DFT results

Compound & Symmetry & Functional & Result \\
\hline
CaAgF$_4$ & I4/mcm & r²SCAN & net magnetization 0.0 μ_B/atom \\
BaPbO$_2$ & Fdd2 & HSE06 & calculated smallest valence-to-conduction band separation at the same k-point 2.94 eV \\
Tl$_2$Sr(SeO$_4$)$_2$ & R$\bar{3}$m & r²SCAN & ρ 6.11 g/cm3; decomposition energy (negative if stable) -2 meV atom⁻¹; cohesive energy 3.94 eV/atom \\
SnSiO3 & R3m & PBE & enthalpy of formation -1.7 eV/atom \\
RbCuTa$_2$Te$_5$ & P2$_1$/m & r²SCAN & cell volume per atom 31 Å³ per atom \\
Al$_2$VBO$_6$ & Pnma & r²SCAN+U & rigidity modulus 137 GPa; Young's modulus of elasticity 342 GPa \\
FeTa$_2$VO$_8$ & P2 & r²SCAN+U & cell volume per atom 11 Å³ per atom \\
FeCr$_2$Cl$_6$ & Pnnm & a test of r²SCAN+U's magnetic order (no splitting calculated) & HSE06-calculated average altermagnetic (AM) splitting of opposite-spin bands 0.000 eV \\
LiTaRhIn & F$\bar{4}$3m & r²SCAN & net magnetization 0.0 μ_B/atom \\
Zr$_2$OCl & P$\bar{3}$m1 & r²SCAN+rVV10 & site magnetic moment (max.) 0.11 Bohr magnetons; net magnetization 0.05 T; absolute DOS spin polarization at E$_F$ 52 %; energy of the lowest non-ferromagnetic order relative to the ferromagnetic state 7.1 meV per magnetic atom \\
K$_3$OCl & R$\bar{3}$c & r²SCAN & ρ 2.09 g/cm3; decomposition energy (negative if stable) 22 meV atom⁻¹; cohesive energy 2.91 eV/atom \\
NaBeN & Pnma & r²SCAN & enthalpy of formation -0.6 eV/atom \\
Be$_3$WN$_4$ & Pmn2$_1$ & HSE06 & calculated smallest valence-to-conduction band separation at the same k-point 4.48 eV \\
CsLuCd$_2$Te$_4$ & P3m1 & mBJ & calculated difference between the lowest direct gap and the fundamental band gap in mBJ 0.02 eV \\
NaBH$_4$ & P4$_2$/nmc & r²SCAN & calculated E$_g$ 6.8 eV \\
MnNb2O7 & C2/c & r²SCAN+U & ρ 5.30 g/cm3; decomposition energy (negative if stable) 46 meV atom⁻¹ \\
KPt$_2$Te$_3$ & R$\bar{3}$m & HSE06 & calculated smallest valence-to-conduction band separation at the same k-point 0.95 eV \\
LiIO$_4$ & P2$_1$/c & r²SCAN & cell volume per atom 11 Å³ per atom \\
Cs$_3$CuZrS$_4$ & P2$_1$ & r²SCAN & ρ 3.70 g/cm3; decomposition energy (negative if stable) 46 meV atom⁻¹; cohesive energy 4.04 eV/atom \\
CsKCd2F6 & Pmc21 & r²SCAN+rVV10 & net magnetization 0.0 μ_B/atom \\
TiVF8 & P4/mmm & r²SCANh & calculated E$_g$ 2.4 eV \\
NaZnN & Cmme & r²SCANh & cell volume per atom 15 Å³ per atom \\
Na$_5$BiO$_4$ & Cm & r²SCAN & ρ 3.97 g/cm3; decomposition energy (negative if stable) 108 meV atom⁻¹; cohesive energy 3.30 eV/atom \\
CsLaCdTe$_3$ & Cmcm & PBE & net magnetization 0.0 μ_B/atom \\